Calculated properties

With r2SCAN+rVV10, we obtain for yttrium incorporated on the bismuth sublattice (Y(Bi)) in GeBi2Te4 (R-3m) (12.5% Y substitution) a lattice constant a of 4.332 Å, a c lattice constant of 42.14 Å, a mean dopant-site bond length (CN = 6) of 3.089 Å and a ΔV/V (per-atom volumes) of 0.352 %.
Calculations on tin incorporated on the indium sublattice (Sn(In)) in LiCuIn2Se4 (I-42m) (1-in-8 replacement) with DFT (PBEsol) yield a substitution energy E_sub of 0.9 eV.
With HSE06 hybrid DFT, we obtain for silicon incorporated on the arsenic sublattice (Si(As)) in ScZr2As (Cmcm) (1-in-6 replacement) (remark: doubtful: it includes the strain energy of another functional's geometry) a substitution energy E_sub of 1.1 eV.
Calculations on Zn substituting for Al (next to 3 As and 1 P) in Al6PAs5 (C222) (1 in 12) with r2SCAN meta-GGA yield a lattice constant a of 5.611 Å, a unit cell dimension b of 17.06 Å, a c lattice constant of 5.627 Å, a mean dopant-site bond length (CN = 4) of 2.447 Å and a ΔV/V (per-atom volumes) of -0.121 %.
With MN15-L, we obtain for NaBe4As3 (R-3m) a computed width of the largest electronic gap close to E_F of 1.030 eV and a computed occupied-unoccupied gap of 1.030 eV.
Calculations on La substituting for Sr in Cs2SrMgBr6 (Fm-3m) (25% La) with r2SCAN+D3(BJ) yield a total magnetization of the cell of 0.979 μB and a highest spin magnetic moment among all atomic sites of 0.448 μB.
With r2SCAN meta-GGA, we obtain for phosphorus incorporated on the carbon sublattice (P(C)) (site 2 of 4) in Ta3Nb4C7 (R-3m) (4.76% P substitution) a lattice constant a of 3.187 Å, a c lattice constant of 54.64 Å, a mean dopant-site bond length (CN = 6) of 2.459 Å and a ΔV/V (per-atom volumes) of 2.263 %.
With MS2, we obtain for Co3SiGe2 (P-3m1) (remark: doubtful: it includes the strain energy of another functional's geometry) an excess enthalpy over a mechanical mixture of Pm-3m CoSi and Pm-3m CoGe of 21.19 meV/atom.
With r2SCAN meta-GGA, we obtain for Cu substituting for Au (14-fold site) in Ca3Au4Sn (R-3m) (1 in 16) a lattice constant a of 5.006 Å, a c lattice constant of 24.99 Å, a mean dopant-site bond length (CN = 14) of 3.340 Å and a ΔV/V (per-atom volumes) of 0.065 %.
Calculations on platinum incorporated on the magnesium sublattice (Pt(Mg)) in ilmenite-type MgGeO3 (1-in-8 replacement) with DFT (PBEsol) yield a substitution energy E_sub of 7.9 eV.
Calculations on a neutral lutetium vacancy (V(Lu)) in LuRh2 Laves phase (24-atom supercell) with r2SCAN meta-GGA yield an average nearest-neighbor outward relaxation at the defect site of -0.054 Å and a maximum atomic displacement in the host lattice of 0.387 Å.
With r2SCAN+SOC, we obtain for the (10-10) surface of Be2Ru (P63/mmc) (11.2 Å film) a DOS near E_F (about ±0.2 eV) of 0.654 states/eV per atom.